First-principles data

| formula | system | method | remark | mean N–cation separation for N bonded to 4 cations in the interior of the film [angstrom] | average Bader charge of N coordinated by 4 cations in the film interior [e] |
|---|---|---|---|---|---|
| free-standing (100) slab of antipolar orthorhombic (Pbca) Hf0.5Zr0.5O2 with 6 cation layers | indexed on a 10.0 × 5.2 × 5.1 Å cell, Hf and Zr in alternate planes, with 1 × (3 O replaced by 2 N) on each face per 27 Å² cell | r2SCAN+rVV10 | not checked against measurements | 2.08 | -1.56 |
| a free-standing (101) film of 8 cation layers cut from polar orthorhombic (Pca21) ZrO2 | polar axis c, with 3 × (O replaced by NH) on each face per 37 Å² cell | r2SCAN+rVV10 | not checked against measurements; it may have no barrier to the lower form; only metastable | 2.15 | -1.66 |